Q: What does rev-vdW-DF2 give for Pt(CH2) on Pt(111)?
A: The minimum Pt-Pt bond length between adsorbate and surface is 2.56 angstrom, the d(C_ads–Pt_surf), shortest is 2.02 angstrom, the d(Pt–C) in the adsorbate is 1.97 angstrom and the d(C–H) in the adsorbate is 1.10 angstrom.